Simulation summary

r2SCAN meta-GGA run on Mg4ZnCdO6 in C2, No. 5, under uniaxial strain of +1% in the [010] direction finished: theoretical band gap = 2.69 eV
SG4 run on Zr5Si4 in R-3m, +2.25% biaxial strain in the (0001) plane, other dimensions held finished: electronic density of states near the Fermi level (within about 0.2 eV) = 0.375 states/eV per atom, mean biaxial stress (tension positive) = 5.194 GPa
r2SCAN meta-GGA run on Cs3RuO4 in I4/mmm, No. 139 finished: volume per atom = 22.9 A^3/atom
SG4 run on ordered LuSc3Sb0.5As3.5 in Imm2, No. 44, under uniaxial strain of -2% in the [010] direction finished: strain energy = 5.539 meV/atom, applied uniaxial stress (σ > 0 for tension) = -4.442 GPa
SevenNet-0 (machine-learned potential) run on U2Fe3Al in P63/mmc, No. 194 (remark: doubtful: it relaxed to a cell whose proportions differ from the given one's by over 8%) finished: single-crystal elastic constant C44 = 13.31 GPa, ν_VRH = 0.401, longitudinal wave velocity of the polycrystalline aggregate = 3.096 km/s, vt (polycrystal) = 1.260 km/s, Debye temperature from elastic constants = 170.9 K
r2SCAN meta-GGA run on FeNi2Ga in I4/mmm, No. 139, fixed FePt2Ga cell finished: electronic density of states near the Fermi level (within about 0.2 eV) = 0.687 states/eV per atom, average band velocity magnitude at EF = 3.586 10⁵ m/s, spin polarization near the Fermi level = -51.96 %, highest spin magnetic moment among all atomic sites = 3.306 Bohr magnetons
DFT (PBEsol) run on BaIn2 in P6/mmm, No. 191 (remark: doubtful) finished: cell length c = 4.266 Å
PET-OMat-S (machine-learned potential) run on LuVO3 perovskite, under 10 GPa pressure finished: volume per atom = 10.7 A^3/atom